{"formula": "α-cristobalite SiO2(101) with 4.9 single silanols per nm², after adsorbing 1.2 HCl per nm²", "case": "reaction HCl(g) → HCl(surface, split or whole), 1.63 nm² cell", "xc": "HSE06//r²SCAN+rVV10", "remark": "not checked against measurements", "mean reaction energy between zero coverage and this coverage [eV]": -0.41, "average reaction energy from 0.6 per nm² to this coverage [eV]": -0.46}
{"formula": "SiPh(OMe)3 adsorbed on hydroxylated α-Al2O3(0001), with 15.3 bridging OH per nm²", "case": "coverage 0.73 per nm², intact", "xc": "r²SCAN+rVV10", "adsorbate charge state from Bader charge analysis (net charge, electron gain negative) [e]": 0.03, "VL shift upon adsorption [eV]": -0.39}
{"formula": "reaction PBr₂(g) + e⁻ → PBr⁺(g) + Br⁻(g) + e⁻", "xc": "B2GP-PLYP-D3(BJ)//ωB97X-D3(BJ)", "remark": "not checked against measurements", "thermodynamic threshold (T = 0 K) [eV]": 8.33}
{"formula": "copper", "sg": "Fm-3m", "case": "free-standing (111) nanofilm (thickness 3.1 nm), 15 ML thick", "xc": "DFT (r2SCAN)", "relaxed interlayer spacing d_1,2 (layers numbered from the top) [Å]": 2.050, "relaxed interlayer spacing d_2,3 (layers numbered from the top) [Å]": 2.058, "relaxed interlayer spacing d_3,4 (layers numbered from the top) [Å]": 2.058}
{"formula": "the gas-phase dissociative electron attachment e⁻ + Ta(NtBu)(NEt2)2 → Ta(NtBu)(NEt2) + NEt2⁻", "xc": "PBE0-D3(BJ)//ωB97X-D3(BJ)", "remark": "not checked against measurements", "thermodynamic threshold (T = 0 K) [eV]": 3.35}
{"formula": "β-Si₃N₄(0001) with 6.0 F and 6.0 NH per nm² and adsorbed CO₂", "case": "0.67 intact molecules per nm²", "xc": "HSE06-D3//r²SCAN+rVV10", "remark": "not checked against measurements", "electronic adsorption energy ΔE_ads, exothermic negative [eV]": -0.23}
{"formula": "vitreous HfO₂", "case": "one H2 molecule, at the migration bottleneck of one glass model, inside a ring with 4 Hf and 4 O members, centred 1.28 Å from the nearest atom before gas insertion, tightest contact 1.48 Å from guest H to host O", "xc": "r²SCAN+rVV10", "remark": "not checked against measurements; a learned potential made the glass; bonds of the glass change; for the intact gas, which may also react with the glass", "activation energy of permeability (peak of the lowest-barrier path across the glass, gas-phase reference) [eV]": 2.51, "Ea for diffusion (highest transition state on the easiest route through the glass vs. the most stable site) [eV]": 2.15, "ZPE-corrected minus uncorrected permeation barrier [eV]": 0.22}
{"formula": "LaNiAsO", "sg": "P4/nmm", "case": "r2SCAN structure", "xc": "DFT (PBEsol)", "resistivity–mean free path product for transport along a, constant-λ approximation [×10⁻¹⁶ Ω m²]": 11.4, "resistivity–mean free path product for transport along c, constant-λ approximation [×10⁻¹⁶ Ω m²]": 1450, "resistivity × mean free path (constant MFP, based on direction-averaged conductivity) [×10⁻¹⁶ Ω m²]": 17.0}
{"formula": "4H-SiC", "sg": "P63mc", "case": "Cl on C's site next to interstitial H, 4H polytype, charge +1, C1 symmetry, local vibrational mode: the highest of 3, mainly a stretch of Si-H", "xc": "HSE06 at r²SCAN's lattice", "wave number within the harmonic approximation [cm⁻¹]": 2317}
{"formula": "decomposition of adsorbed BH₂N(C(CH₃)(NCH₃))(CH₃) to adsorbed BHN(C(CH₃)(NCH₃))(CH₃) and adsorbed H over Ru(0001)", "xc": "harmonic transition-state theory on r²SCAN+rVV10//rev-vdW-DF2", "remark": "the same calculation in rev-vdW-DF2 missed its lab check on barriers", "log10(k1/s⁻¹), forward step, T = 200 °C": 12.4, "log10(k1/s⁻¹), forward step, T = 300 °C": 12.6, "log10(k1/s⁻¹), forward step, T = 400 °C": 12.8, "base-10 logarithm of the per-site reverse rate constant in s⁻¹ at 300 °C and unit coverages": 11.1, "log10 γ at 300 °C, γ = reaction probability per gas-surface collision": 0.0}
{"formula": "a 4-layer stack of MoSe2 in AbA CaC AcA CbC stacking", "case": "sites lettered from the bottom, anions in capitals", "xc": "rev-vdW-DF2 with spin-orbit coupling", "remark": "not checked against measurements", "calculated bandgap [eV]": 0.93}
{"formula": "imidazole adsorbed on Mo(110), with half a layer of O in threefold hollows (2×1)", "case": "coverage 0.89 per nm², reacted: split into C3H3N2 (on Mo) and H (on Mo), 1 C-H bond opened", "xc": "vdW-DF2", "remark": "not checked against measurements; other products may be lower", "energy of reactive adsorption from the gas phase, negative for exothermic adsorption [eV]": -1.12}
{"formula": "cyclo[C(CH2CH3)CH2CH2CH2CH] adsorbed on Rh(211)", "xc": "optB88-vdW//rev-vdW-DF2", "remark": "the same calculation in rev-vdW-DF2 missed its lab check", "adsorbate binding energy (negative = attractive) [eV]": -2.05, "formation energy with CH₄(g) and H₂(g) as reference states [eV]": 3.83}
{"formula": "amorphous In-Ga oxide (In:Ga = 1:1)", "case": "O atom (bonded to 2 In and 2 Ga; 3.84 Å from the defect) at interstitial H (charge -1; as a hydroxyl; nearest metals Ga at 2.4 Å, Ga at 2.5 Å, Ga at 2.5 Å, Ga at 2.8 Å and In at 2.9 Å)", "xc": "LAK on r²SCAN geometries", "remark": "such values missed their lab check; a learned potential made the glass; it may ionize in a larger cell; metals trap two of the electrons, and in HSE06 such forms are almost never as stable as charge +1; includes a lasting rearrangement of the glass; the sign means little, as η is near 1", "¹⁷O quadrupolar coupling constant C_Q [MHz]": 2.99}
{"formula": "the aqueous oxidation of the In-As bond of InCl2(H2O)-AsH2 (a cluster model of InAs) by Br2", "case": "3 further explicit waters, etchant at 1 mol/L, one-step oxidation", "xc": "ωB97M-V/C-PCM//B3LYP-D4", "remark": "this method missed its lab check; includes the metal's uptake of water; the metal may hold too few waters", "Gibbs free energy of association of the separated reactants into the reactant complex at 25 °C [kJ mol⁻¹]": 17.4, "G_rel of the product complex (25 °C, reference: infinitely separated reactants) [kJ mol⁻¹]": -184.9}
{"formula": "Re_Mo–V_S complex in free-standing monolayer 2H-MoS₂", "xc": "r²SCAN+rVV10", "remark": "not checked against measurements", "binding energy of the complex (neutral defects, positive if bound) [eV]": 0.86}